Q: What does PBE give for ordered Hf0.5Zr0.5O2(100) surface (No. 4) (15.1 Å thin film)?
A: The calculated min. direct gap is 3.541 eV.

Q: What does PBEsol give for a neutral vacancy on the nitrogen sublattice (site 2 of 8) in ordered Mg0.75Zn0.25SiN2 (No. 1) (supercell size: 32 atoms)?
A: The calculated largest energy gap near the Fermi level is 1.725 eV and the calculated HOMO-LUMO gap is 0.070 eV.

Task: estimate the SCAN result for substitutional gallium on the platinum site (11-fold site) in NbPt2Al3 (No. 26) (1 out of 8) (remark: doubtful: it includes the strain energy of another functional's geometry).
Answer: substitution energy E_sub 0.94 eV

Q: What does PBE give for substitutional vanadium on the hafnium site in HfZr2CN2 (No. 156) (1 out of 4)?
A: The average DOS within approximately ±0.4 eV of the Fermi level is 0.337 states/eV per atom.

Task: estimate the PBE result for neutral antisite gallium on the aluminum sublattice in ordered TiGa0.5Al0.5 (No. 65) (supercell size: 32 atoms).
Answer: average DOS within approximately ±0.4 eV of the Fermi level 0.817 states/eV per atom

Q: What does PBEsol give for substitutional hafnium on the tantalum site in TaWN2 (No. 25) (1 out of 8)?
A: The average DOS within approximately ±0.4 eV of the Fermi level is 0.363 states/eV per atom.

Task: estimate the PET-OMat-S (machine-learned potential) result for Sn substituting for Ga in Ga2Al3Sb5 (C2) (1 in 6).
Answer: substitution energy E_sub 0.61 eV

Task: estimate the PBEsol result for SnSiO4 (I41md).
Answer: volume per atom 10.0 Å3/atom

Task: estimate the PBEsol result for the (111) surface of NaTl-type LiZn (Fd-3m) (7.0 Å film) (remark: doubtful).
Answer: average DOS within approximately ±0.2 eV of the Fermi level 0.346 states/eV per atom

Q: What does PET-MAD-S 1.6 (machine-learned potential) give for KO3Cl(100) surface (No. 62) (13.8 Å thin film)?
A: The specific surface energy is 0.12 J/m².

Q: What does WC give for a (11-20) thin film of KBiS2 (ca. 10 Å thick)?
A: The electron affinity is 3.05 eV.

Task: estimate the PBEsol+D3 result for a 2D sheet of rhombohedral BiI3 (No. 148) (2-layer).
Answer: electron affinity 4.02 eV